Calculated properties

[HSE] Sc6O2N (R-3): calculated electronic band gap = 0.00 eV
[HSE] KNi₃(CO₃)₄ (R32): calculated electronic band gap = 0.00 eV
[HSE] Cu₂SiSe₃ (Cc): calculated electronic band gap = 1.40 eV
[HSE] CuInGeSe₄ (I4̄): calculated electronic band gap = 1.74 eV; vs experiment: CuInGeSe4 (tetragonal): band gap = 1.26 eV
[HSE] Mg₂TiO₄ (C2): calculated electronic band gap = 5.08 eV
[HSE] Ba₂BiZnO₅ (Cmc2₁): calculated electronic band gap = 0.00 eV
[HSE] Mn₃Br₇Cl (P3m1): calculated electronic band gap = 0.00 eV
[HSE] RbK2PaS4 (P2/m): calculated electronic band gap = 2.74 eV
[r²SCAN] BaAg₃Si (I4mm): calculated electronic band gap = 0.00 eV
[HSE] K3Cu3Nb2S8 (C2/c): calculated electronic band gap = 2.86 eV
[HSE] MnHfN₂ (I4₁/amd): calculated electronic band gap = 0.00 eV
[HSE] La₂Pd₂O₅ (P4₂/m): calculated electronic band gap = 2.87 eV
[HSE] KErCl₄ (C2/c) (remark: 4f levels left out): calculated electronic band gap = 6.43 eV
[HSE] TiV₂O₄ (Fd3̄m): calculated electronic band gap = 2.07 eV
[HSE] Ag4SeS (I41md): calculated electronic band gap = 0.90 eV
[r²SCAN] La₃Pt₂Sn₄ (C2/m): calculated electronic band gap = 0.00 eV